Simulation summary

the reaction CH3OH* → CH2OH* + H* on Ru(0001) precovered with 1.9 (EtCp) per nm², 1.59 nm² cell | harmonic transition-state theory on r2SCAN+rVV10//rev-vdW-DF2 (remark: the same calculation in rev-vdW-DF2 missed its lab check on clean surfaces' barriers; any barrier to entering the layer is left out) | log10 of the unblocked reaction probability per gas-surface encounter at 300 °C (no blocking by the layer): -3.5
reaction Mo(N(CH3)2)4* → Mo(CH3NCH2)(N(CH3)2)3* + H* on Mo(110) precovered with 11.4 H per nm², 1.75 nm² cell | harmonic transition-state theory on RPBE//rev-vdW-DF2 (remark: may be too fast, as any rise to the separated fragments isn't counted) | log10 of the unblocked reaction probability per gas-surface encounter at 300 °C (no blocking by the layer): -22.2